First-principles data

Compound & Symmetry & Case & Functional & Result \\
\hline
orthorhombic PdAg$_2$S & Cmcm & (100) slab, Ag termination above PdS & r2SCAN meta-GGA & electron work function 3.50 eV \\
monoclinic KTaS$_5$ & P2$_1$/c & bromine-on-sulfur substitution (Br$_\text{S}$), Wyckoff 4e, x = 0.45, y = 0.08, z = 0.05 & DD-RSH-CAM & (+1/0) defect level above the top of the valence band 1.75 eV; (+1/0) defect level below the bottom of the conduction band 1.23 eV; (0/-1) defect level above the top of the valence band 1.90 eV; (0/-1) defect level below the bottom of the conduction band 1.08 eV \\
monoclinic AgBi$_3$O$_6$ & P2/m & (10$\bar{1}$) slab, half a plane of Bi termination above 2 O, from the bulk band edges & HSE06 hybrid DFT & electron affinity χ 4.52 eV \\
ZnSi$_{0.625}$Ge$_{0.375}$N$_2$ & Pna2$_1$ & random-alloy phase & HSE06 hybrid DFT & computed E$_g$^SOC 4.32 eV; computed band gap bowing parameter 0.55 eV \\
AgInTe$_{1.25}$S$_{0.75}$ & I$\bar{4}$2d & random-alloy phase & HSE06 hybrid DFT & computed E$_g$^SOC 0.87 eV; computed band gap bowing parameter 0.85 eV; bowing parameter b (with SOC) 0.77 eV \\
Sc4Ru3Al & R-3m & (10-11) surface, ending in half a plane of Al over Sc & r2SCAN meta-GGA & perpendicular relaxation of the outermost aluminum atoms away from the slab's central plane 0.02 Å \\
HP2-SiS2 & P21/c & As on Si's site, site 4e at 0.2 0.13 0.66 & r²SCAN with HSE06 band edges & luminescence band width at room temperature for capture of a hole by the defect with charge -1 0.42 eV \\
K2ReOCl5 & Pnma & (100) surface, ending in half a plane of Cl over Cl, from the bulk band edges & r²SCAN+rVV10 & electron affinity χ 4.57 eV \\